Simulation summary

low-density a-InGaZnO4 model with ρ = 5.53 g·cm⁻³, O atom (bonded to 1 In, 1 Ga and 2 Zn at 1.86 to 2.31 Å), defect-free, melt-quenched sample 2 by LAK on r2SCAN geometries (remark: such values missed their lab check; a learned potential made the glass) → NQCC C_Q for ¹⁷O 3.41 MHz